According to r2SCAN meta-GGA, Ru(Rh) in Mn3Nb2Rh [P63/mmc] (1/6 substitution) has a length of lattice vector a of 4.752 Å, a c-axis lattice parameter of 8.283 Å, an average of the 12 shortest interatomic distances from the doping site of 2.667 Å and a ΔV/V (per-atom volumes) of 0.001 %.
According to HSE06 hybrid DFT, Cs2Rb2HgBi2 [R-3m] has a computed energy band gap of 0.84 eV.